Calculated properties

With r2SCAN meta-GGA, we obtain for Ta3B4 in Immm a density of states within about 0.4 eV of the Fermi level of 0.260 states/eV per atom.
Calculations on the FeLiP (100) surface in P4/nmm (5.5 Å thick) with DFT (PBEsol) (remark: doubtful) yield a density of states within about 0.2 eV of the Fermi level of 0.929 states/eV per atom.
Calculations on a 2D sheet of ordered W0.5Mo0.5S2 in Cm (number of layers: 1) with optB88-vdW yield an ionization energy of 6.09 eV.
Calculations on a Sb atom occupying a Sn lattice site (Sb_Sn) in SnGe2 in P-3m1 (1 out of 8) with DFT-LDA (remark: doubtful: it includes the strain energy of another functional's geometry) yield a substitution energy of 0.24 eV.